Formula; Case; Method; Mean length of the stretching bonds [Å]
α-cristobalite SiO2(101) with 4.9 single silanols per nm²; "band of the Si-O stretch of OH bonded to Hf and Si (mixed with the torsion of OH bonded to Si; 2 modes per cell) at the reacting site before the step Hf-O-H* + SiCl4 → Hf-O-SiCl3* + HCl (earlier: HfCl4 binds at O-H and loses Cl as HCl, then H2O replaces the grafted group's Cl with OH, releasing HCl (three times)), 1.6 nm² cell"; GGA-PBEsol; 1.679